First-principles data

rev-vdW-DF2 run on SiH₂Br₂/Mo(111) adsorption system (remark: this method missed its lab check on binding energies; some starts fell apart, so it may be short-lived) finished: harmonic free energy of adsorption at 10 Pa (200 °C) = 0.32 eV, harmonic free energy of adsorption at 10 Pa (300 °C) = 0.56 eV, harmonic free energy of adsorption at 10 Pa (400 °C) = 0.81 eV
RPBE//rev-vdW-DF2 run on CH₂CHCO(a) → CHCHCO(a) + H(a) on the Rh(111) facet finished: activation barrier from the adsorbed reactant = 0.66 eV
HSE06 on r2SCAN geometries run on InGaZnO₄ in the amorphous state, O atom (neighbours Ga at 1.85 Å (which has 5 O), In at 2.18 Å (6 O), In at 2.27 Å (6 O), In at 2.45 Å (4 O); 2.81 Å from the defect) at interstitial H (charge -1; as H on metal; nearest metals In at 1.8 Å, Zn at 2.0 Å, Ga at 2.9 Å, Ga at 3.0 Å and Ga at 3.2 Å) (remark: such values missed their lab check; a learned potential made the glass; usually not the lowest form at this charge; includes a lasting rearrangement of the glass) finished: quadrupole coupling C_Q of ¹⁷O = -3.03 MHz, field-gradient asymmetry η = 0.45
ωB97M(2) with measured sublimation enthalpies and rev-vdW-DF2's formation energy of the solid run on reaction IrH(PF3)4(g) + 2 SiH2I2(g) → IrSi(s) + SiI4(g) + 4 PF3(g) + 5/2 H2(g) (remark: the same calculation in ωB97M-V missed its lab check) finished: reaction enthalpy at 298 K = 1.59 eV
harmonic transition-state theory on RPBE//rev-vdW-DF2 run on WCl₅* + Si* → WCl₄* + SiCl* step on the (110) surface of W (remark: a lower minimum lies just before the saddle; only an estimate, as no saddle converged) finished: log10 of the forward rate constant in s⁻¹ (200 °C, per site at unit coverages) = 3.6, log10 of the forward rate constant in s⁻¹ (300 °C, per site at unit coverages) = 5.2, log10 of the forward rate constant in s⁻¹ (400 °C, per site at unit coverages) = 6.4
HSE06 (partly with r2SCAN force constants) + T-matrix and Boltzmann transport run on β-Si₃N₄, substitutional C impurity at the N site (CN), 2c (on the threefold axis) N site, neutral, 1 unpaired electron, 1e20 defects/cm³ (remark: the same calculation in r2SCAN missed its lab check; leaves out scattering by the defect's spin or reorientation; this method makes the pure crystal's conductivity far too high) finished: lattice thermal conductivity at 300 K (perpendicular to c) = 126 W/(m K), lattice thermal conductivity at 300 K (along c) = 281 W/(m K)
scalar-relativistic LDA run on Al–Os pair (neutral atoms, isolated), lowest electronic state found, relative to the separate atoms (remark: not checked against measurements) finished: interaction energy (0.6 Å apart) = 774.8 eV, interaction energy (0.7 Å apart) = 455.1 eV, interaction energy (0.8 Å apart) = 279.6 eV
optB88-vdW//rev-vdW-DF2 run on reaction hfac* → CF3CCHC(CF3)O* + O* on Al-terminated θ-CuAl2(001), hfac: hexafluoroacetylacetonate (remark: not checked against measurements; the surface itself rearranges) finished: reaction energy (each species adsorbed separately) = -1.30 eV
r2SCAN+rVV10//rev-vdW-DF2 run on dissociation step O₂(a) → 2 O(a) over Ir(111) with an adlayer of 2.9 PF₃ per nm², 1.03 nm² cell (remark: not checked against measurements) finished: reaction energy (each species adsorbed separately) = -2.44 eV
HSE06 hybrid DFT run on N vacancy near the interface of pseudomorphic Al₀.₂₅Ga₀.₇₅N on GaN(0001), 4.2 Å into the GaN from interface 1, the Ga face, (0001), of GaN against Al0.25Ga0.75N, at a site bonded to 4 Ga (remark: one site in one model; shallow levels aren't counted) finished: stable charge with the Fermi level at the VBM of GaN = 3 e, stable charge with the Fermi level at the CBM of GaN = -1 e
r2SCAN+rVV10 run on Mn at the coincidence interface of Cu(111) with two sheets of graphene, one solute atom per 0.66 nm², matched at 12:13 surface cells, rotated by 16.1°, graphene strained by -1.5% and -1.5% (remark: not checked against measurements; an idealized interface, with no sites tried inside the graphene) finished: free-surface segregation energy from a substitutional site in bulk Cu (negative if bound) (solute on the Cu fracture surface) = -0.14 eV
rev-vdW-DF2 run on Al/Sc-terminated Al₃Sc(111) with one Sc atom 4.9 Å below the surface replaced by Ag finished: height of Ag above the clean surface's top atoms = -4.71 Å, displacement of Ag from the lattice site = 0.21 Å, distance from Ag to the nearest Al = 2.77 Å, Bader charge of Ag = -0.86 e, largest displacement of a host atom = 0.05 Å
harmonic transition-state theory on RPBE//rev-vdW-DF2 run on reaction MoCl₄* + SiI₃* → MoCl₃* + SiClI₃* on the Si-terminated tetragonal MoSi₂(112) surface (remark: the surface itself rearranges; further bonds break past the saddle) finished: log10 of the forward rate constant in s⁻¹ (200 °C, per site at unit coverages) = 5.8, log10 of the forward rate constant in s⁻¹ (300 °C, per site at unit coverages) = 7.0, log10 of the forward rate constant in s⁻¹ (400 °C, per site at unit coverages) = 7.9
r2SCAN+SOC run on orthorhombic PdSn₃ (space group #64), r2SCAN structure, axes b < c < a finished: product ρλ of resistivity and mean free path (constant mean free path, along a) = 18.3 ×10⁻¹⁶ Ω m², product ρλ of resistivity and mean free path (constant mean free path, along b) = 18.6 ×10⁻¹⁶ Ω m², product ρλ of resistivity and mean free path (constant mean free path, along c) = 21.3 ×10⁻¹⁶ Ω m², product ρλ of resistivity and mean free path (constant mean free path, from the conductivity's mean over directions) = 19.3 ×10⁻¹⁶ Ω m²
LAK on r2SCAN geometries run on amorphous In-Zn oxide (In:Zn = 5:1), In atom (bonded to 6 O; 3.93 Å from the defect) at interstitial H (charge -1; as H on metal; nearest metals In at 1.9 Å, In at 1.9 Å, In at 2.1 Å, In at 3.0 Å and In at 3.2 Å) (remark: such values missed their lab check, which had only other elements; a learned potential made the glass; usually not the lowest form at this charge) finished: quadrupole coupling C_Q of ¹¹⁵In = 198 MHz
PBEsol ΔSCF on r2SCAN+rVV10 geometries run on (OH + H)/Ge(100)-(2×1) (one pair per dimer, all OH on one side of the row), Hf atom (in C6H18HfN3; bonded to 3 N, and to O of the surface) of the adsorbed product of the step O-H* + Hf(NMe2)4 → O-Hf(NMe2)3* + HNMe2, coverage 0.78 per nm² (remark: not checked against measurements; the product may have lower forms; less sure for a transition metal in a compound) finished: core-level Hf 4f7/2 binding-energy shift (relative to Hf bonded to 4 N in gaseous Hf(NMe2)4) = -0.32 eV
ωB97M-V//PBE0-D3(BJ) run on the gas-phase reaction W(OEt)5 → WH(OEt)4 + MeCHO (remark: not checked against measurements; the saddle lies below the separated products) finished: activation enthalpy at 298 K (one step) = 162.4 kJ/mol, Gibbs energy of activation at 298 K and 1 bar (one step) = 165 kJ/mol, Gibbs energy of activation at 500 K and 1 bar (one step) = 166 kJ/mol, Gibbs energy of activation at 700 K and 1 bar (one step) = 166 kJ/mol
PBE0-D3(BJ)//ωB97X-D3(BJ) run on gas-phase dissociative electron attachment e⁻ + ZnMe(SiH3) → ZnMe⁻ + SiH3 (remark: not checked against measurements) finished: thermochemical threshold energy at 0 K = 2.14 eV
r2SCAN with HSE06 band edges run on YAG (Y3Al5O12) (space group Ia-3d), C on Y's site (remark: the carriers may be the host's own; a charge may not be stable; this method missed its lab check) finished: lowest stable charge = -3 e
r2SCAN+rVV10 run on wurtzite AlN with Mg on 25% of the cation sites and Ta on 12.5% of the cation sites, (0001) film at 0% biaxial strain, one quasi-random Al30Mg12Ta6N48 cell (remark: not checked against measurements) finished: static permittivity perpendicular to c (at fixed strain) = 8.86, static permittivity along c (at fixed strain) = 11.20
B2GP-PLYP-D3(BJ)//ωB97X-D3(BJ) run on gas-phase dissociative electron attachment e⁻ + Mg(vinyl)2 → Mg(vinyl) + C2H3⁻ (remark: not checked against measurements) finished: thermochemical threshold energy at 0 K = 2.44 eV
r2SCAN meta-GGA run on amorphous In-Ga-Zn oxide (In:Ga:Zn = 3:1:1), O atom (bonded to 1 In and 3 Zn; 2.91 Å from the defect) at an O vacancy holding one H (charge -1; as H on metal; the missing O was bonded to 3 In; nearest metals In at 1.8 Å, In at 2.0 Å, In at 2.5 Å, Zn at 2.6 Å and In at 3.6 Å) (remark: not checked against measurements; a learned potential made the glass; metals trap two of the electrons, and in HSE06 such forms are almost never as stable as charge +1; without the cell's charged background, about 0.2 eV higher per unit of positive charge; with the core hole its sign may differ) finished: initial-state O 1s binding-energy shift (relative to its element's mean in the defect-free film) = -0.29 eV, initial-state O 1s binding-energy shift (relative to the same atom without the defect) = -0.24 eV
ωB97X-D3(BJ) run on gaseous TiCp(NMe2)3⁻, doublet, anion of: (cyclopentadienyl)tris(dimethylamido)titanium finished: Hirshfeld charge on the Ti atom = 0.38 e, Hirshfeld charge on the cyclopentadienyl ligand = -0.33 e, least positive Hirshfeld charge on one dimethylamido ligand = -0.35 e, most positive Hirshfeld charge on one dimethylamido ligand = -0.34 e, Hirshfeld spin population on the Ti atom = 0.86, Hirshfeld spin population on the cyclopentadienyl ligand = 0.06
PBE0-D3(BJ)//ωB97X-D3(BJ) run on gas-phase dissociative ionization e⁻ + InCl2(StBu) → InCl(StBu) + Cl⁺ + 2 e⁻ (remark: not checked against measurements) finished: thermochemical threshold energy at 0 K = 16.72 eV
RPBE//rev-vdW-DF2 run on hexagonal WAl₅ (101̄1) (space group #182), outer planes as cut: Al/Al/Al/Al at depths of 0.0/0.3/0.7/1.0 Å (remark: not checked against measurements) finished: work function = 4.1 eV
DFT-LDA run on antipolar orthorhombic (Pbca) ZrO2 with La on 6.25% of the cation sites and compensating vacancies on 1.56% of the O sites, with the dopants filling adjacent cation planes in turn, normal to the polar phase's c axis, stress-free, Zr30La2O63 cell (remark: not checked against measurements) finished: energy relative to the polar Pca21 phase = -12.4 meV per formula unit
rev-vdW-DF2 run on bare Cu2O(111), ordered monolayer of the sulfonic acid C6H6O3S (R-SO3H → RSO3* + H*, R = phenyl, H* on a surface anion), 4.84 molecules per nm², 3 per cell (remark: this kind of calculation missed its lab check; a non-stoichiometric surface may be more stable; not every molecule is bonded to the surface; protons moved, so the layer isn't quite the equation's product; includes a rearrangement of the surface) finished: monolayer thickness (from the uncoated surface's top atom to the molecules', not counting H) = 6.8 Å
RPBE//rev-vdW-DF2 run on atomic F adsorbed on Al-terminated RuAl(100) precovered with 7.4 C per nm², 1.07 nm² cell (remark: the same calculation in rev-vdW-DF2 missed its lab check on clean surfaces; the surface itself rearranges; the layer rearranges into a lower form than its reference; the layer has a lower arrangement that the search missed; the search may have missed a lower arrangement of the layer) finished: adsorption energy (negative if bound) = -5.42 eV, change in adsorption energy from the clean surface (positive if weaker) = 0.14 eV
scalar-relativistic PBE0 run on Cl–Te pair (neutral atoms, isolated), lowest electronic state found, head-on collision, by centre-of-mass energy (remark: not checked against measurements) finished: distance of closest approach (at 1000 eV) = 0.589 Å, distance of closest approach (at 3000 eV) = 0.3963 Å
GGA-PBEsol run on interstitial H in a stack of monoclinic HfO2(001) between Ti3AlC(001) electrodes, 4.1 Å inside the electrode from interface 1, 7.5×10¹³ per cm² (remark: one site in one model; not checked against measurements) finished: formation energy at the electrode's Fermi level (against H2 molecules) = -0.22 eV
GGA-PBEsol run on P-for-Ru substitution at the CSL interface of RuAl(110) and TiN(111) (Ti-terminated), one solute atom per 1.64 nm², matched at 13:21 surface cells, rotated by 11.3°, TiN strained by 1.7% and -1.2% (remark: not checked against measurements; an idealized interface, with no sites tried inside the TiN; a lower, rearranged form isn't counted) finished: segregation energy from a substitutional site in bulk RuAl (negative if bound) (most stable site) = -0.87 eV
vdW-DF2 run on tBuNH2 adsorbed on Ru(0001), with a quarter layer of O in hcp hollows (2×2), coverage 0.99 per nm², intact (remark: not checked against measurements) finished: adsorption energy (negative if bound) = -1.26 eV